Calculated properties

formula, symmetry, system, method, remark, result
4H-SiC, "P63mc, hexagonal", "Sc–H complex (Sc(Si)–H(i)), polytype 4H, defect charge 0, Si position with 4-fold C coordination at 1.88-1.89 Å", DFT (r2SCAN), such values missed their lab check, "initial-state C 1s core-level binding energy shift relative to pristine bulk, averaged over 2 atoms at 3.1 Å from the defect center (highest value among 3 inequivalent site types at that distance) 0.11 eV; C 1s initial-state CLS (binding-energy scale, perfect-crystal reference) of one atom at a distance of 3.2 Å from the defect centre 0.09 eV; C 1s initial-state CLS (binding-energy scale, perfect-crystal reference) of one atom at a distance of 3.3 Å from the defect centre 0.12 eV; Si 2p ΔBE (initial state, defective minus perfect crystal, 2-atom average at 3.7 Å from the defect center) 0.15 eV; Si 2p initial-state CLS (binding-energy scale, perfect-crystal reference) of one atom at a distance of 3.8 Å from the defect centre 0.13 eV"
C, Fd-3m, "Rh on C's site, charge -1", DFT (r2SCAN), such values missed their lab check; the ground state's spin is unsure; one k-point can split like atoms by about 0.3 eV, "C 1s BE(defective) − BE(pristine), initial state only, 2-atom mean for the higher-valued of 2 kinds of site at 2.6 Å from the defect centre -0.75 eV; initial-state ΔEB(C 1s), defective minus perfect crystal, for a single atom 2.7 Å from the defect centre (lower signed value of 2 site types there) -1.11 eV; C 1s BE(defective) − BE(pristine), initial state only, 3-atom mean for the higher-valued of 2 kinds of site at 2.7 Å from the defect centre -0.88 eV; C 1s initial-state CLS (binding-energy scale, perfect-crystal reference) of one atom at a distance of 3.9 Å from the defect centre -1.05 eV; C 1s initial-state CLS (binding-energy scale, perfect-crystal reference) of one atom at a distance of 4.0 Å from the defect centre -0.95 eV"